DFT results

Formula  Space group  Case  Method  Remark  Result
gaseous SiH2ClBr⁺  -  doublet, cation of: bromochlorosilane  ωB97X-D3(BJ)  -  zero-point energy 0.536 eV; lowest harmonic wavenumber 160 cm-1; highest harmonic wavenumber 2393 cm-1
neutral aqueous hydrolysis of GeH2(SiH3)–SiH3 (a cluster mimicking SiGe) at the Ge–Si bond  -  3 further explicit waters, in pure water, direct path with no adduct  PBE0-D3(BJ)/SMD//B3LYP-D4  this method missed its lab check; in ωB97M-V/SMD it lies below a neighboring minimum, so is no barrier from that side  Gibbs energy of the second transition state relative to the separated reactants (2 H transfers, 25 °C) 176.5 kJ/mol
gaseous Ti(OH)  -  name: hydroxotitanium  ωB97M-V//ωB97X-D3(BJ)  a ground state's spin is unsure  ground-state spin multiplicity 4
gas-phase electron–SiHFClBr collision process yielding the SiFClBr⁺ fragment ion, a neutral H atom and 2 free electrons  -  -  CCSD(T)//ωB97X-D3(BJ)  not checked against measurements  thermochemical threshold energy at 0 K 11.98 eV
low-density a-InGaZnO4 (ρ = 5.53 g/cm³)  -  O atom (bonded to 1 In, 1 Ga and 1 Zn at 1.86 to 2.08 Å), defect-free, quenched sample 6  r2SCAN  such values missed their lab check; a learned potential made the glass  quadrupole coupling C_Q of ¹⁷O 4.93 MHz; field-gradient asymmetry η 0.35
the Σ3 (552)/(112)[1-10] asymmetric tilt grain boundary in CsCl-type RuAl  -  -  r2SCAN  -  shortest Al-Al distance 2.76 Å; shortest Al-Ru distance 2.29 Å; shortest Ru-Ru distance 2.57 Å
reaction RuOF4(g) + 4/3 BH3(g) → Ru(s) + 4/3 BF3(g) + H2(g) + H2O(g)  -  -  CCSD(T) with measured sublimation enthalpies  -  reaction enthalpy at 298 K -12.12 eV
first activated complex formed as HBr splits the gallium–nitrogen bond of Ga(OH)2(H2O)-NHGa(OH)2(H2O) (a cluster mimicking GaN) in aqueous solution  -  3 further explicit waters, etchant at 1 mol/L, its parts already together, a path on which the metal first binds the new group; at this point: Ga-Br forms  B3LYP-D4/C-PCM  -  Ga-N distance (bond to the leaving group) 1.961 Å; magnitude of the imaginary frequency 58 cm-1; Ga-Br distance (forming bond) 3.180 Å; angle between the forming bond and the bond to the leaving group 78 degrees
EI fragmentation ZnH(OH) + e⁻ → [OH]⁺ + ZnH + 2e⁻ (gas phase)  -  -  CCSD(T)//ωB97X-D3(BJ)  not checked against measurements  thermochemical threshold energy at 0 K 17.42 eV
gaseous CrCp2  -  -  PBE0-D3(BJ)  a ground state's spin is unsure  shortest Cr-C distance (centre to ligand) 2.117 Å; longest Cr-C distance (centre to ligand) 2.208 Å; intrinsic atomic orbital charge on the central Cr 0.97 e; Bader charge on the central Cr 1.15 e
α-quartz SiO2  P3221  interstitial H next to interstitial O, net spin 1 μB at charge 0 and 0 μB at charge -1, in a metastable form at charge -1  r2SCAN + one-dimensional multiphonon theory with HSE06 coupling  depends on where the coupling is taken; such values missed their lab check badly, and real capture can be far faster  direct multiphonon capture cross-section at 300 K (electron capture at charge 0) 9.1e-22 cm²
m-phase ZrO2 with P21/c symmetry  -  clamped to the polar phase's (111) plane at +1% biaxial strain, in its own lowest orientation  PBEsol  not checked against measurements  mean static permittivity (at fixed strain) 22.1; static permittivity normal to the film (at fixed strain, with its long axis at about 55° to the film's normal, its twofold axis at about 55° to the film's normal and the normal within its obtuse angle) 23.1; mean optical permittivity 5.51; lowest principal static permittivity (at fixed strain) 19.0; middle principal static permittivity (at fixed strain) 22.9; highest principal static permittivity (at fixed strain) 24.3
amorphous hydrogenated silicon carbonitride (a-SiCN:H) containing 39 at.% hydrogen (Si36N22C28H54 model)  -  one NH3 molecule, at one cell's lowest site, centred 2 Å from the nearest atom of the undisturbed glass, closest contact N to H 1.90 Å, at rest  r2SCAN+rVV10  the glass is a bond-switching model  harmonic wavenumber of the guest with the glass held still (7th highest mode) 400 cm-1; harmonic wavenumber of the guest with the glass held still (8th highest mode) 330 cm-1; harmonic wavenumber of the guest with the glass held still (9th highest mode) 240 cm-1; harmonic wavenumber of the guest with the glass held still (10th highest mode) 200 cm-1; harmonic wavenumber of the guest with the glass held still (11th highest mode) 130 cm-1; harmonic wavenumber of the guest with the glass held still (12th highest mode) 110 cm-1
gas-phase reaction HfCpCl3 + HOSiH2OSiH2OH → Hf(OSiH2OSiH2OH)Cl3 + CpH  -  second reactant: a molecular model of a pair of neighbouring silanols; surface modeled: silica  PW6B95-D3(BJ)//ωB97X-D3(BJ)  not checked against measurements; the new group bends back onto the metal, which a surface may not allow  reaction enthalpy at 298 K -28.6 kJ/mol
monoclinic hafnium(IV) oxide  -  potassium at an interstitial site  HSE06  the carriers may be the host's own; a lower state may be missing; this method missed its lab check on levels  zero phonon line (hole capture at charge 0) 5.24 eV; relaxation energy (hole capture at charge 0) 0.57 eV; mean phonon energy (hole capture at charge 0) 68 meV; lower bound on the Huang Rhys factor (hole capture at charge 0) 8.4; classical barrier to nonradiative capture (hole capture at charge 0) 9.61 eV; emission peak if radiative (hole capture at charge 0) 4.68 eV
an isolated pair of neutral B and V atoms  -  lowest electronic state found, spin-unrestricted  scalar-relativistic r2SCAN  -  expectation value of S² (0.8 Å apart) 1.00; expectation value of S² (0.9 Å apart) 2.02; expectation value of S² (1 Å apart) 2.02; expectation value of S² (1.1 Å apart) 2.02; expectation value of S² (1.2 Å apart) 2.02; expectation value of S² (1.3 Å apart) 2.02
CH4 adsorbed on Ir(111) with a precoverage of 5.8 CH3C nm⁻²  -  1.03 nm² cell  rev-vdW-DF2  -  C-H bond length within the adsorbate 1.10 Å
borophosphosilicate glass with three B and two P to 14 Si (modelled as Si28B6P4O75)  -  one CO2 molecule, at one cell's bottleneck, in a ring of 6 Si, 2 B and 8 O atoms, centred 2.46 Å from the nearest atom of the undisturbed glass, closest contact O to O 2.51 Å, at the transition state  r2SCAN+rVV10  the glass is a bond-switching model  harmonic wavenumber of the guest with the glass held still (highest mode) 2470 cm-1; harmonic wavenumber of the guest with the glass held still (2nd highest mode) 1390 cm-1; harmonic wavenumber of the guest with the glass held still (3rd highest mode) 610 cm-1; harmonic wavenumber of the guest with the glass held still (4th highest mode) 590 cm-1; harmonic wavenumber of the guest with the glass held still (5th highest mode) 260 cm-1; harmonic wavenumber of the guest with the glass held still (6th highest mode) 240 cm-1
Ce-doped polar orthorhombic Hf0.5Zr0.5O2 (Pca2₁) with Ce on 6.25% of cation sites  -  (111) film at +2% biaxial strain, one quasi-random Hf15Zr15Ce2O64 cell, single domain, axis 1 the long one and 3 along the polarization as counted from fluorite  PBEsol  not checked against measurements  piezoelectric constant d33,f of a clamped film (along its normal) -1.40 pm/V
[Al(N(CH3)2)2(acac)](ad) → [Al(N(CH3)2)(acac)](ad) + N(CH3)2(ad) on IrAl(110) (Al/Ir termination)  -  acac: acetylacetonate  harmonic transition-state theory on optB88-vdW//rev-vdW-DF2  the same calculation in rev-vdW-DF2 missed its lab check on barriers  log10 of the forward rate constant in s⁻¹ (200 °C) 5.8; log10 of the forward rate constant in s⁻¹ (300 °C) 7.2; log10 of the forward rate constant in s⁻¹ (400 °C) 8.1; log10 of the backward rate constant in s⁻¹ (300 °C, per site at unit coverages) 1.0; log10 of the reaction probability per collision from the gas (300 °C) 0.0
initially bare CoSi2(111), ending in a Si-Co-Si trilayer, after adsorbing 16.4 H per nm²  -  1.10 nm² cell  r2SCAN+rVV10  from a provisional projection  mean H-Co ICOHP (added H bonded to 1 Co and 1 Si) -1.59 eV; mean H-Co bond order ICOBI (added H bonded to 1 Co and 1 Si) 0.23; mean H-Si ICOHP (added H bonded to 1 Co and 1 Si) -3.94 eV; mean H-Si bond order ICOBI (added H bonded to 1 Co and 1 Si) 0.49
dissociation of adsorbed C2H6 into adsorbed C2H5 and H on Mo(111)  -  -  harmonic transition-state theory on RPBE//rev-vdW-DF2  -  log10 of the backward rate constant in s⁻¹ (300 °C, per site at unit coverages) 6.3; log10 of the reaction probability per collision from the gas (300 °C) -9.5
gas-phase dissociation MoCp(CO)2(NO) → MoCp(CO)2 + NO  -  -  r2SCAN-D4//ωB97X-D3(BJ)  not checked against measurements  bond dissociation energy at 0 K 3.78 eV
(0001) surface of β-Si3N4 with NH2 and NH coverages of 6.0 and 6.0 nm⁻²  -  Si atom (bonded to 4 F, and to N of the surface) of intact adsorbed SiF4, coverage 0.67 per nm²  r2SCAN ΔSCF on r2SCAN+rVV10 geometries  not checked against measurements  core-level Si 2p3/2 binding-energy shift (relative to Si bonded to 4 F in gaseous SiF4) -4.13 eV; initial-state part of the Si 2p3/2 shift (relative to Si bonded to 4 F in gaseous SiF4) -2.29 eV; final-state (screening) part of the Si 2p3/2 shift (relative to Si bonded to 4 F in gaseous SiF4) -1.84 eV